Calculated properties

a collision-limit estimate on CCSD(T)//PBE0-D3(BJ) gives the gas-phase reaction Zr(NMe2)2(OH)2 → Zr(NMe2)2(OH) + OH (remark: not checked against measurements) an upper-bound log10 k(p→∞) at 200 °C, with k in s⁻¹ of -40.3, an upper-bound log10 k(p→∞) at 300 °C, with k in s⁻¹ of -30.3 and an upper-bound log10 k(p→∞) at 400 °C, with k in s⁻¹ of -23.3. a collision-limit estimate on r²SCAN-D4//PBE0-D3(BJ) predicts that the gas-phase reaction As(hmds)3 → As(hmds)2 + hmds (hmds: bis(trimethylsilyl)amido) (remark: not checked against measurements) has an upper-bound log10 k(p→∞) at 200 °C, with k in s⁻¹ of 1.6, an upper-bound log10 k(p→∞) at 300 °C, with k in s⁻¹ of 5.5 and an upper-bound log10 k(p→∞) at 400 °C, with k in s⁻¹ of 8.3. a collision-limit estimate on ωB97M(2)//PBE0-D3(BJ) gives the gas-phase reaction WF6(NH3) → WF6 + NH3 (remark: not checked against measurements; at the collision or kT/h limit) an upper-bound log10 k(p→∞) at 300 °C, with k in s⁻¹ of 13.1. a collision-limit estimate on r²SCAN-D4//PBE0-D3(BJ) predicts that the gas-phase reaction CuBr → Cu + Br (remark: not checked against measurements) has an upper-bound log10 k(p→∞) at 200 °C, with k in s⁻¹ of -21.4, an upper-bound log10 k(p→∞) at 300 °C, with k in s⁻¹ of -15.2 and an upper-bound log10 k(p→∞) at 400 °C, with k in s⁻¹ of -10.7. a collision-limit estimate on ωB97M(2)//PBE0-D3(BJ) gives the gas-phase reaction AlBr3(SMe2) → AlBr3 + Me2S (remark: not checked against measurements) an upper-bound log10 k(p→∞) at 200 °C, with k in s⁻¹ of 5.0, an upper-bound log10 k(p→∞) at 300 °C, with k in s⁻¹ of 7.3 and an upper-bound log10 k(p→∞) at 400 °C, with k in s⁻¹ of 8.9. a collision-limit estimate on ωB97M-V//PBE0-D3(BJ) gives the gas-phase reaction [InF]2 → 2 InF (remark: not checked against measurements) an upper-bound log10 k(p→∞) at 200 °C, with k in s⁻¹ of 1.5, an upper-bound log10 k(p→∞) at 300 °C, with k in s⁻¹ of 4.0 and an upper-bound log10 k(p→∞) at 400 °C, with k in s⁻¹ of 5.9. a collision-limit estimate on PBE0-D3(BJ) predicts that the gas-phase reaction SnMe3(NiPr2) → SnMe3 + NiPr2 (remark: not checked against measurements) has an upper-bound log10 k(p→∞) at 200 °C, with k in s⁻¹ of -7.2, an upper-bound log10 k(p→∞) at 300 °C, with k in s⁻¹ of -2.6 and an upper-bound log10 k(p→∞) at 400 °C, with k in s⁻¹ of 0.7. a collision-limit estimate on ωB97M(2)//PBE0-D3(BJ) gives the gas-phase reaction Pt(C5Me5)Me3 → PtMe3 + C5Me5 (remark: not checked against measurements; far from the other functionals) an upper-bound log10 k(p→∞) at 200 °C, with k in s⁻¹ of -17.8, an upper-bound log10 k(p→∞) at 300 °C, with k in s⁻¹ of -11.0 and an upper-bound log10 k(p→∞) at 400 °C, with k in s⁻¹ of -6.2.